Simulation summary

| compound | space group | case | method | result |
|---|---|---|---|---|
| Zr3TiWSi3 | P-6c2, no. 188 | - | AM05 | density of states within about 0.4 eV of the Fermi energy 0.616 states/eV per atom |
| Ti4NiAl7 | Immm | (001) surface, 12.0 Å film | DFT-PBEsol | surface energy per unit area 1.87 J/m^2 |